{"formula": "trigonal K2BaO2", "sg": "P-3m1", "xc": "r²SCAN+rVV10", "electron density-of-states effective mass [m0]": 0.45, "effective density of states at the conduction band edge at 300 K [cm⁻³]": 7.5e+18, "energy distance from the lowest conduction band to the next [eV]": 2.42, "m_h* [m0]": 5.7, "DOS effective mass m*_DOS (holes) [m0]": 11, "hole effective density of states (Nv) at 300 K [cm⁻³]": 8.9e+20}